| compound | symmetry | system | method | remark | result |
|---|---|---|---|---|---|
| Li₂MgCdBiSb | Pmm2 | strained +1.8% in shear between [001] and [100] | DFT-HSE06 | - | lowest optical phonon frequency at Γ (imaginary shown as negative) 49.74 1/cm |
| RuNiCu | P3m1 | - | DFT-r2SCAN | - | atomic volume 12 A^3/atom |
| Mo2SnS6 | P-3m1 | - | DFT (LDA) | doubtful: it includes the strain energy of another functional's geometry | heat of formation -0.6 eV atom⁻¹ |
| Sn₃BiSbSe₆ | P312 | - | r2SCAN-L | - | heat of formation -0.3 eV atom⁻¹ |